Computed values

Within optB86b-vdW, a 5-layer stack of BN in Ab Bc Ab Ca Ac stacking (stacking order: bottom → top, anions: uppercase) (remark: not checked against measurements; this method probably binds layers somewhat too strongly) is found to have an interlayer binding energy per unit area per interface of 25.49 meV/Å^2.